First-principles data

Crystal	System	Method	Remark	Result
a-SiO2 with 4.1 F atoms/nm²	etch step (*O)2SiF2 + HF(g) + NH3(g) → (*O)SiF3 + *OH + NH3(g) (HF breaking the Si-O back bond, with NH3 as the proton's relay), Si site with initial bond lengths Si-F 1.56, 1.58 Å and Si-O 1.60, 1.61 Å, breaking the 1.61 Å bond, 1.45 nm² cell	r2SCAN+rVV10	a lower adsorbed state, with the proton already passed, may exist; one patch of a glass that a learned potential made; one site of one small amorphous model; the surface is metastable, as it has a lower form	ΔZPE for co-adsorption of both molecules prior to reaction 0.16 eV
clean Ge(001)-(2×1) apart from the reaction site	reaction GeH2* → GeH* + H* (decomposition of an adsorbed fragment; the group's H moves to a surface Ge atom that is two bonds from its site) bridging the two atoms of one dimer (Ge and Ge), cell cross-section 2.56 nm² parallel to the surface	transition-state theory on r2SCAN+rVV10	this method missed its lab check on barriers	log10[k(300 °C)/s⁻¹] 5.2; log10[k(400 °C)/s⁻¹] 6.4; log10[k(500 °C)/s⁻¹] 7.2
CHNC(CH3)NCH* on Al/Co-terminated CoAl(110)	-	rev-vdW-DF2	-	minimum bond length from adsorbed-species carbon to surface cobalt 1.92 angstrom; minimum bond length from adsorbed-species carbon to surface aluminum 2.54 angstrom; minimum bond length from adsorbed-species nitrogen to surface cobalt 1.89 angstrom; minimum bond length from adsorbed-species nitrogen to surface aluminum 1.90 angstrom; max. C-N bond length (adsorbate) 1.40 angstrom; internal C-C bond length of the adsorbate 1.49 angstrom
acetic acid adsorbed on bare Si0.5Ge0.5(100), with buckled dimers (p(2×2))	coverage 0.82 × 10¹⁴ cm⁻², molecular state	r2SCAN+rVV10	this method missed its lab check; one random arrangement of the alloy	adsorption energy E_ads (negative = exothermic) -1.42 eV
4H-SiC	F replacing C, 4H polytype, charge +2, spin 1/2, on the quasi-cubic site of C, about Cs symmetry, nucleus: Si with 4 C at 1.88 to 1.89 Å, 3.14 Å from the atom with the most spin	PBEsol on HSE06 geometries	this charge is never the stable one; the isotropic part lacks core polarization	isotropic hyperfine constant a(²⁹Si) -104 MHz; ²⁹Si dipolar hyperfine coupling T (A∥ = a_iso + 2T) -1.24 MHz
loss of one H atom from adsorbed CCHCHCHC(C)CHC to the Ru(0001) surface, leaving CCHC(C)CHCHCC* and H*, at a CN precoverage of 2.0 per nm²	1.02 nm² of surface per periodic cell	optB88-vdW//rev-vdW-DF2	not checked against measurements	reaction energy at infinite separation of the adsorbed species 0.54 eV
Si(100)(2×1)-Cl, one Cl atop each dimer atom	etch step (*Ge)SiCl3 → *GeCl + SiCl2(g) (SiCl2 leaving; once the site has reacted with 2 Cl2; Ge in place of two of the site's Si neighbours), simulation cell with a 1.18 nm² cross-section parallel to the surface	ωB97M-V//r2SCAN+rVV10	not checked against measurements; includes the strain of a crowded layer	reaction energy to the adsorbed products, before desorption 1.09 eV
isolated Mo adatom at the B-type step (triangular microfacet) on Cu(111)	-	r2SCAN+rVV10	the adatom is metastable, as it's lower once it enters or rearranges the surface	total-energy difference, adatom at the base of the step minus adatom on the terrace -0.810 eV
SnCl4 on clean Ir(111)	coverage 0.98 × 10¹⁴ cm⁻², molecular state	r2SCAN+rVV10	this method missed its lab check; partly dissociated, with a bond stretched by over 18%; at best metastable, as a reacted form is lower in r2SCAN+rVV10	adsorption energy E_ads (negative = exothermic) -3.21 eV
gaseous WCl5(SMe2)⁻	triplet, anion of: pentachloro(dimethyl sulfide)tungsten	r2SCAN-D4//ωB97X-D3(BJ)	the singlet is spin-contaminated, so the true gap is probably about twice this	Eel(S = 0) − Eel(S = 1) 0.31 eV
Si on Hf's site near the interface of amorphous HfO2 on amorphous InGaZnO4	2.5 Å into the amorphous HfO2 from interface 2, at a site bonded to 6 O	TASK	one site in one model; one charge is only metastable; the glass itself may hold the carrier; includes a wider rearrangement of the stack; the same calculation in HSE06 missed its lab check	thermodynamic charge-state transition energy (+1/0) measured from the valence band top of amorphous InGaZnO4 -0.02 eV
aqueous cleavage of the Si-Si bond of SiH3-SiH3 (a cluster model of silicon) by F⁻	with 3 extra explicit water molecules and 1 M etchant, via an associative route	ωB97M-V/SMD//B3LYP-D4	this method missed its lab check	Gibbs energy change ΔG for forming the prereaction complex from the separated reactants at 25 °C 29.7 kJ/mol; first transition-state free energy referenced to the reactants at infinite separation (silicon–fluorine bond formation, 25 °C) 57.4 kJ/mol; Gibbs free energy of the first intermediate (adduct) relative to the separated reactants at 25 °C 56.5 kJ/mol; Gibbs free energy of the second intermediate (bond cleaved, new group on the central atom) relative to the separated reactants at 25 °C 83.8 kJ/mol; ΔG(INT3) vs. separated reactants (bond broken, new group on the center, 25 °C) 76.8 kJ/mol; ΔG(isolated reactants → H-transfer TS4) at 25 °C 86.0 kJ/mol
electron-attachment-induced cleavage of vapor-phase FNO2 into neutral FNO and the atomic oxygen anion	-	ωB97M-V//ωB97X-D3(BJ)	not checked against measurements	thermochemical threshold at 0 K 1.39 eV
gas-phase reaction Mn(CO)4 → Mn(CO)3 + CO	-	r2SCAN-D4//PBE0-D3(BJ)	this method missed its lab check; the functionals disagree widely; a ground state's spin is unsure	bond dissociation enthalpy (BDE) at 298 K 165.5 kJ/mol
the reaction SiH3N(C(CH3)(NCH3))(CH3)* → SiH2N(C(CH3)(NCH3))(CH3)* + H* on Co/Si-terminated CoSi(100)	-	rev-vdW-DF2	not checked against measurements	reaction energy at infinite separation of the adsorbed species -0.17 eV
the gas-phase silylation Ga(CH3)3 + SiHCl3 → Ga(SiCl3)(CH3)2 + CH4	-	transition-state theory with Eckart tunneling on PBE0-D3(BJ)//ωB97X-D3(BJ)	not checked against measurements	log₁₀[k∞(100 °C)/(cm³ molec⁻¹ s⁻¹)] -29.2; log₁₀[k∞(200 °C)/(cm³ molec⁻¹ s⁻¹)] -26.2; log₁₀[k∞(300 °C)/(cm³ molec⁻¹ s⁻¹)] -24.1; log₁₀[k∞(400 °C)/(cm³ molec⁻¹ s⁻¹)] -22.7